Simulation summary

When Ta$_{3}$Cr (No. 123) (biaxially strained by +1% in the (100) plane) is calculated with PBEsol, the lowest optical phonon at the zone centre (negative if imaginary) is 91.73 cm⁻¹.
When Sn$_{2}$GeSi$_{9}$ (No. 156) is calculated with r²SCAN, the lowest optical phonon at the zone centre (negative if imaginary) is 42.05 cm⁻¹.